When an In atom (bonded to 6 O; 3.47 Å from the defect) at interstitial H (charge -1; as a hydroxyl; nearest metals Ga at 2.2 Å, In at 2.6 Å, In at 2.6 Å, Zn at 2.9 Å and In at 3.4 Å) in amorphous InGaZnO4 cooled from the melt at 270 K/ps is calculated with DFT (r2SCAN) (remark: not checked against measurements; a learned potential made the glass; it may ionize in a larger cell; metals trap two of the electrons, and in HSE06 such forms are almost never as stable as charge +1; without the cell's charged background, about 0.2 eV higher per unit of positive charge; with the core hole its sign may differ), the In 1s binding energy shift in the initial-state approximation, relative to the In mean in the pristine film is -0.30 eV and the In 1s BE shift (initial state only, same atom, defective minus pristine) is -0.05 eV.